First-principles data

| Crystal | Space group | Case | Method | Tensile surface stress τ averaged over in-plane directions [N/m] |
|---|---|---|---|---|
| TaTe$_{5}$ (001) surface | Cmcm, no. 63 | terminated by Te over Te and TaTe | r2SCAN+rVV10 | 0.7 |
| MnPtF6 | R-3 | (10-11) surface, ending in half a plane of Mn over F | r2SCAN+U | -0.8 |